DFT results

Formula & Space group & Theory & Remark & ΔE_mix vs. Imm2 Cu2SnTe3 and Imm2 Cu2SiTe3 [meV/atom] \\
\hline
monoclinic Cu4SnSiTe6 & Cm & N12 & doubtful: it includes the strain energy of another functional's geometry & 2.841 \\